Computed values

[r2SCAN meta-GGA] Na3MnV3S8 (sodium manganese vanadium sulfide) (R-3m): nearest neighbours (Mn–S) = 2.39 Å, nearest neighbours (V–S) = 2.44 Å, nearest neighbours (Na–S) = 2.83 Å
[r2SCAN+U] FrVMo2O8 (francium vanadium molybdenum oxide) (P-3m1): nearest neighbours (Mo–O) = 1.72 Å, nearest neighbours (V–O) = 1.99 Å, nearest neighbours (Fr–O) = 3.38 Å
[r2SCAN meta-GGA] Ba9In4N (I4/m): nearest neighbours (Ba–N) = 2.67 Å, nearest neighbours (Ba–In) = 3.59 Å
[r2SCAN+rVV10] ordered BaBr1.5Cl0.5 (Pn-3m): nearest neighbours (Ba–Br) = 3.28 Å, nearest neighbours (Ba–Cl) = 3.28 Å
[r2SCAN meta-GGA] Sc2Pd3Au3 (R32): nearest neighbours (Pd–Au) = 2.63 Å, nearest neighbours (Sc–Pd) = 2.84 Å
[r2SCAN meta-GGA] LaYMgZn (P4mm): nearest neighbours (Y–Zn) = 3.03 Å, nearest neighbours (La–Zn) = 3.28 Å, nearest neighbours (Y–Mg) = 3.32 Å
[r2SCAN meta-GGA] PtRhF6 (platinum rhodium fluoride) (C2): nearest neighbours (Rh–F) = 1.94 Å, nearest neighbours (Pt–F) = 1.99 Å
[r2SCAN meta-GGA] Mg16AgAl12 intermetallic (R3m): nearest neighbours (Al–Al) = 2.67 Å, nearest neighbours (Mg–Ag) = 2.79 Å, nearest neighbours (Mg–Al) = 2.85 Å, nearest neighbours (Mg–Mg) = 3.00 Å